compound	space group	case	theory	result
WMoS4	-	sheet, +2.25% biaxial strain in its plane	DFT (LDA)	energy relative to the unstrained cell 15.26 meV/atom; mean in-plane stress, positive in tension 3.805 N/m
anatase-type SnO2	I41/amd	+1.2% biaxial strain in the (001) plane	PET-OMat-S (machine-learned potential)	energy relative to the unstrained cell 2.633 meV/atom; mean in-plane stress, positive in tension 2.463 GPa
TiTaNbMo3	Cmm2	+2.25% shear strain between [001] and [010]	PET-OMat-S (machine-learned potential)	energy relative to the unstrained cell 1.745 meV/atom; shear stress 1.509 GPa
ZnSn2O3	C2/m, No. 12	+3% biaxial strain in the (001) plane, other dimensions held	DFT-PBEsol	energy relative to the unstrained cell 12.88 meV/atom; mean in-plane stress, positive in tension 4.073 GPa